Simulation summary

We ran SCAN+rVV10 on PtNbS3Se (P3m1, no. 156) and found that its average volume per atom is 19.6 Å^3/atom.
We ran vdW-DF2 on barium fluorosilicate (BaSiF6) (R-3m, no. 166) and found that its heat of formation is -3.71 eV per atom. In experiments on BaSiF6 (R-3m), the formation enthalpy is -2894 kJ/mol, or -3.749 eV/atom (298 K).
When Sc2Au2CuAg (I4/mmm) is calculated with DFT-PBEsol, the speed of sound (longitudinal, polycrystalline) is 4.187 km/s, the transverse elastic wave velocity in the polycrystal is 2.086 km/s and the Debye temperature Θ_D from the average sound velocity is 270.5 K.
We ran r2SCAN+rVV10 on RuNb11 (Immm, no. 71) and found that its average volume per atom is 17.4 Å^3/atom.
We ran DFT-r2SCAN on PtMg2Si2 (P4/mbm, no. 127) and found that its density ρ is 5.945 g cm⁻³, its average nearest-neighbor distance is 2.520 angstrom, its unit-cell parameter a is 6.203 angstrom, its unit-cell parameter c is 4.353 angstrom and its ⟨d_NN⟩ (Pt site, 4-fold coordination) is 2.420 angstrom.
We ran PET-OMAD-S (machine-learned potential) on AlGa6AsSb6 (Imm2, no. 44) (-0.5% [100] uniaxial strain) and found that its lowest optical phonon frequency at Γ (imaginary shown as negative) is 36.16 cm^-1.
When AlAuTa (P4/nmm, no. 129) is calculated with DFT-r2SCAN, the intrinsic resistivity at 300 K is 27.7 μΩ·cm.
We ran DFT-PBEsol on Pb2MgSnSe4 (P2/m) (+1.5% uniaxial strain along [010]) and found that its lowest optical phonon frequency at Γ (imaginary shown as negative) is 37.20 cm^-1.
We ran DFT-HSE06 on Hf2S (P63/mmc) (+2.4% uniaxial strain along [11-20]) and found that its calculated E_g is 0.00 eV.
We ran HSE03 on rock-salt titanium monocarbide (Fm-3m, no. 225) and found that its density of electronic states g(E) within roughly 0.2 eV on either side of the Fermi level is 0.104 states/eV per atom.
When Al3Nb2 (Fdd2, no. 43) is calculated with DFT-PBEsol, the intrinsic resistivity at 300 K is 63.8 μΩ·cm.
When wurtzite boron phosphide (-2.4% [0001] uniaxial strain) is calculated with DFT-PBEsol, the ε_s is 9.4. Experimentally, unstrained BP (zincblende, F-43m) has a static permittivity of 11 (300 K).
When stannous oxide (SnO) (Pmn2_1, no. 31) (+1% (001) biaxial strain) is calculated with rVV10, the elastic strain energy is 0.664 meV per atom and the mean biaxial stress (tension positive) is 0.523 GPa.
When ordered In0.5Ga0.5P0.5Sb0.25As0.25 (P2, no. 3) is calculated with DFT-r2SCAN, the unit-cell parameter a is 5.877 angstrom, the lattice parameter b is 5.932 angstrom, the unit-cell parameter c is 5.890 angstrom, the density ρ is 5.077 g cm⁻³, the average nearest-neighbor distance is 2.492 angstrom and the angle β between the conventional lattice vectors a and c is 90.26 degrees.
When Ti2Mo2C3N (Cmmm) is calculated with DFT-PBEsol, the electron-phonon coupling parameter is 0.542 and the electron mean free path λ (300 K) is 4.699 nm.
When GaInZnSe4 (I-4, no. 82) is calculated with r2SCAN+D3(BJ)-ATM, the directional harmonic mean hole mass ⟨1/m_h*⟩⁻¹ is 0.325 m0, the max. Γ phonon freq. (computed cell) is 262.3 cm^-1 and the enthalpy of mixing ΔH_mix from the I-42m end members ZnIn2Se4 and ZnGa2Se4 is -1.756 meV per atom.